Computed values

| Formula | Space group | System | Functional | Smallest-magnitude principal component of the ⁷Li HFC tensor [MHz] | Intermediate-magnitude principal component of the ⁷Li HFC tensor [MHz] | Largest-magnitude principal value of the ⁷Li hyperfine tensor [MHz] |
|---|---|---|---|---|---|---|
| β-Ga2O3 | C2/m | Hf on Ga's site next to Li on Ga's site, charge 0, spin 1/2, on the Ga site with 6 O at a mean 2.00 Å and the Ga site with 6 O at a mean 2.00 Å, about C1 symmetry, nucleus: Li with 6 O at 1.98 to 2.15 Å, part of the defect, 2.13 Å from the atom with the most spin | HSE06 | 3.54 | -3.89 | -4.47 |